Computed values

- Sr3La(CN2)2F5 (space group Cm), (11-2) surface: r²SCAN+rVV10 (remark: may be polar) surface energy 1.2 J/m2
- Ca$_2$Bi$_2$O$_5$ (space group P-1, #2), (01-1) face: r2SCAN surface energy 0.4 J/m2
- Ti$_3$Cu (space group P4/mmm, #123), (111) face: r2SCAN surface energy 2.1 J/m2
- In$_2$SnTe (space group P4/nmm, #129), (101) face: r2SCAN (remark: perhaps lowered by a distortion) surface energy 0.2 J/m2